PBEsol on r²SCAN+rVV10 geometries gives a shorted capacitor of wurtzite Al0.67Sc0.33N (0001) between Ti-ended TiN(111) electrodes (8 cation planes thick, ordered alloy with zigzag chains of the rarer cation, rock-salt TiN strained to fit the film, abrupt single-domain model, polarized from bottom to top, with one added H atom in the layer of cation plane 7 from the bottom, one per 55 Å², neutral cell) (remark: not checked against measurements; the electrode is strained by up to 5.6%) a raw formation energy of an added H atom with respect to H2 at 0 K of 0.65 eV.